First-principles data

PET-OMat-S (machine-learned potential) predicts that CuCo7 (Cmm2) has a G_Hill of 83.59 GPa, an isotropic Young's modulus in the Voigt–Reuss–Hill (VRH) scheme of 216.5 GPa, a Hill-averaged Poisson ratio of 0.295, a vL (polycrystal) of 5.637 km s⁻¹, a polycrystalline shear wave velocity of 3.041 km s⁻¹ and a Debye temperature from elastic constants of 455.3 K. SevenNet-0 (machine-learned potential) predicts that IrPtNi2Si4 (Pm) has a G_Hill of 45.55 GPa and an isotropic Young's modulus in the Voigt–Reuss–Hill (VRH) scheme of 126.0 GPa. PET-OMAD-S (machine-learned potential) gives ScAlBi2 (R-3m) a G_Hill of 21.57 GPa, an isotropic Young's modulus in the Voigt–Reuss–Hill (VRH) scheme of 57.51 GPa, a C11 of 79.87 GPa, a C12 of 39.80 GPa, a C13 of 49.67 GPa and a C33 of 78.62 GPa. SevenNet-0 (machine-learned potential) predicts that MgZn5S6 (R3) has a G_Hill of 27.89 GPa, an isotropic Young's modulus in the Voigt–Reuss–Hill (VRH) scheme of 73.44 GPa, a C11 of 107.9 GPa, a C12 of 52.21 GPa, a C13 of 42.56 GPa and a C33 of 111.1 GPa. PET-OMat-S (machine-learned potential) predicts that HfTiW2Si4 (Pm) has a G_Hill of 90.11 GPa, an isotropic Young's modulus in the Voigt–Reuss–Hill (VRH) scheme of 232.7 GPa, a Hill-averaged Poisson ratio of 0.291, a vL (polycrystal) of 5.600 km s⁻¹, a polycrystalline shear wave velocity of 3.041 km s⁻¹ and a Debye temperature from elastic constants of 409.1 K. PET-OMat-S (machine-learned potential) predicts that TiSiC2 (P3m1) has a G_Hill of 82.20 GPa, an isotropic Young's modulus in the Voigt–Reuss–Hill (VRH) scheme of 213.2 GPa, a C11 of 319.4 GPa, a C12 of 101.2 GPa, a C13 of 100.4 GPa and a C33 of 330.7 GPa. GGA-PBEsol gives Sn3S2Se (P-3m1) a G_Hill of 30.84 GPa, an isotropic Young's modulus in the Voigt–Reuss–Hill (VRH) scheme of 78.70 GPa, a C11 of 98.15 GPa, a C12 of 30.10 GPa, a C13 of 47.45 GPa and a C33 of 79.90 GPa. PET-OMat-S (machine-learned potential) predicts that MgHgW2O8 (P2) has a G_Hill of 40.37 GPa, an isotropic Young's modulus in the Voigt–Reuss–Hill (VRH) scheme of 108.5 GPa, a Hill-averaged Poisson ratio of 0.344, a vL (polycrystal) of 4.650 km s⁻¹, a polycrystalline shear wave velocity of 2.268 km s⁻¹ and a Debye temperature from elastic constants of 325.1 K. PET-MAD-S 1.6+D3(BJ) (machine-learned potential) gives In4PAs2Sb (Cm) a G_Hill of 24.23 GPa, an isotropic Young's modulus in the Voigt–Reuss–Hill (VRH) scheme of 63.53 GPa, a Hill-averaged Poisson ratio of 0.311, an empirically estimated Vickers hardness of 3.659 GPa, a vL (polycrystal) of 4.009 km s⁻¹ and a polycrystalline shear wave velocity of 2.100 km s⁻¹. MACE-MPA-0 (machine-learned potential) gives Ni4GeSi3 (Pm) a G_Hill of 70.30 GPa and an isotropic Young's modulus in the Voigt–Reuss–Hill (VRH) scheme of 183.5 GPa. PET-OMat-S (machine-learned potential) gives Be4AgZn (F-43m) a G_Hill of 89.60 GPa, an isotropic Young's modulus in the Voigt–Reuss–Hill (VRH) scheme of 215.2 GPa, a C11 of 245.0 GPa, a C12 of 57.23 GPa and a C44 of 86.85 GPa. MACE-MPA-0 (machine-learned potential) predicts that PtCoAl4 (P4/mmm) has a G_Hill of 60.85 GPa, an isotropic Young's modulus in the Voigt–Reuss–Hill (VRH) scheme of 159.3 GPa, a C11 of 256.5 GPa, a C12 of 54.87 GPa, a C13 of 85.81 GPa and a C33 of 294.7 GPa. CHGNet 0.3.0 (machine-learned potential) gives rock-salt yttrium bismuthide a G_Hill of 12.79 GPa, an isotropic Young's modulus in the Voigt–Reuss–Hill (VRH) scheme of 35.16 GPa, a C11 of 67.80 GPa, a C12 of 36.40 GPa, a C44 of 11.14 GPa and a Hill-averaged Poisson ratio of 0.375. GFN1-xTB (tight binding) predicts that Ge2Si (Pmn2_1) has a G_Hill of 37.09 GPa, an isotropic Young's modulus in the Voigt–Reuss–Hill (VRH) scheme of 95.32 GPa, a Hill-averaged Poisson ratio of 0.285, an empirically estimated Vickers hardness of 5.601 GPa and a vL (polycrystal) of 5.499 km s⁻¹. rigid-ion Morse (force field) gives BaSrZr2O6 (Pmm2) (remark: doubtful) a G_Hill of 101.7 GPa, an isotropic Young's modulus in the Voigt–Reuss–Hill (VRH) scheme of 256.9 GPa, a Hill-averaged Poisson ratio of 0.263, a vL (polycrystal) of 7.429 km s⁻¹, a polycrystalline shear wave velocity of 4.212 km s⁻¹ and a Debye temperature from elastic constants of 570.7 K. PET-OMAD-S (machine-learned potential) predicts that B13Si2 (R-3m) has a G_Hill of 90.85 GPa, an isotropic Young's modulus in the Voigt–Reuss–Hill (VRH) scheme of 224.2 GPa, a C11 of 348.3 GPa, a C12 of 149.8 GPa, a C13 of 10.49 GPa and a C33 of 273.1 GPa. MACE-MPA-0 (machine-learned potential) gives cinnabar-type CdTe (P3121) a G_Hill of 16.97 GPa, an isotropic Young's modulus in the Voigt–Reuss–Hill (VRH) scheme of 44.86 GPa, an energy relative to wurtzite of 105.7 meV per atom, a Hill-averaged Poisson ratio of 0.322, a vL (polycrystal) of 3.230 km s⁻¹ and a polycrystalline shear wave velocity of 1.655 km s⁻¹. In experiments on CdTe (F-43m), the shear modulus is 14.2 GPa. In experiments on CdTe (zincblende, F-43m), the Young's modulus is 37 GPa, the Poisson's ratio is 0.41, the longitudinal speed of sound is 3.4 km/s (300 K) and the transverse speed of sound is 1.7 km/s (300 K). PET-OMat-S (machine-learned potential) predicts that ZrHf3N4 (C2/m) has a G_Hill of 134.5 GPa, an isotropic Young's modulus in the Voigt–Reuss–Hill (VRH) scheme of 341.9 GPa, a Hill-averaged Poisson ratio of 0.271, a vL (polycrystal) of 5.967 km s⁻¹, a polycrystalline shear wave velocity of 3.343 km s⁻¹ and a Debye temperature from elastic constants of 486.9 K. PET-OMAD-S (machine-learned potential) gives TiPtSi2 (Pm) a G_Hill of 53.76 GPa and an isotropic Young's modulus in the Voigt–Reuss–Hill (VRH) scheme of 144.3 GPa. LAK predicts that Ba4TeSe3 (Pm-3m) has a G_Hill of 21.55 GPa, an isotropic Young's modulus in the Voigt–Reuss–Hill (VRH) scheme of 54.03 GPa, a C11 of 82.98 GPa, a C12 of 13.38 GPa and a C44 of 15.47 GPa. DFT-LDA predicts that CdHgSe2 (P-4m2) has a G_Hill of 15.53 GPa, an isotropic Young's modulus in the Voigt–Reuss–Hill (VRH) scheme of 42.78 GPa, a C11 of 84.40 GPa, a C12 of 37.89 GPa, a C13 of 52.30 GPa and a C33 of 68.99 GPa. PBE+D3 gives GaAlAsSb (P3m1) (remark: doubtful) a G_Hill of 29.01 GPa, an isotropic Young's modulus in the Voigt–Reuss–Hill (VRH) scheme of 74.40 GPa, a C11 of 93.85 GPa, a C12 of 44.54 GPa, a C13 of 26.81 GPa and a C33 of 129.8 GPa. SevenNet-0 (machine-learned potential) predicts that WMnZnAl9 (P-6m2) has a G_Hill of 13.09 GPa, an isotropic Young's modulus in the Voigt–Reuss–Hill (VRH) scheme of 37.53 GPa, a C11 of 135.5 GPa, a C12 of 101.0 GPa, a C13 of 71.63 GPa and a C33 of 106.6 GPa. Stillinger-Weber (force field) predicts that CdHg2S3 (P3m1) has a G_Hill of 29.36 GPa, an isotropic Young's modulus in the Voigt–Reuss–Hill (VRH) scheme of 76.70 GPa, a C11 of 108.4 GPa, a C12 of 45.93 GPa, a C13 of 43.10 GPa and a C33 of 112.8 GPa.